La24BiIn7O48 (Cm), (11-1) surface / r2SCAN meta-GGA / surface energy: 1.0 J/m²
cubic Zr3ScBN3 (Pm-3m) / r2SCAN meta-GGA / density: 6.17 g/cm³ / energy above competing phases: 26 meV/atom / cohesive energy: 6.94 eV/atom / states at Fermi level: 0.16 per eV per atom
orthorhombic Zn4Pt4Gd3 (001) surface (Immm) / r2SCAN meta-GGA / work function: 4.1 eV
monoclinic MnAsSe3 (C2/m) / r2SCAN+rVV10 / volume: 25 Å³ per atom
BiInTa2O8 (P-1) / HSE06 hybrid DFT / computed least direct gap: 4.47 eV / computed band gap with spin-orbit coupling: 4.30 eV
rhombohedral Al2Co15Pr2 (R-3m) / r2SCAN meta-GGA (remark: 4f moments left out) / net magnetic moment: 1.2 μB per atom
trigonal Pt7Rh2 (P-31m) / r2SCAN meta-GGA / bulk modulus: 253 GPa
Ba4InI3 (P2/c), (010) surface / r2SCAN+rVV10 / work function: 2.0 eV